{"formula": "ordered ZnTe₀.₂₅Se₀.₇₅", "sg": "P-43m", "xc": "MACE-MPA-0 (machine-learned potential)", "transverse speed of sound in a polycrystal [km/s]": 2.144, "elastic Debye temperature [K]": 243.2}
{"formula": "InSe", "sg": "Pnnm", "case": "(0 0 1) slab, 10.3 Å film", "xc": "LAK", "calculated smallest direct gap [eV]": 1.144, "lab value": "bulk InSe (rhombohedral, R3m): smallest direct gap 1.35 eV"}
{"formula": "Sb₂Te₃", "sg": "R-3m", "case": "2D form, 2 layers", "xc": "DFT-LDA", "ionization potential [eV]": 4.9}
{"formula": "CrB-type CaSi", "sg": "Cmcm", "case": "(001) surface, 9.7 Å film", "xc": "r²SCAN", "work function [eV]": 3.5}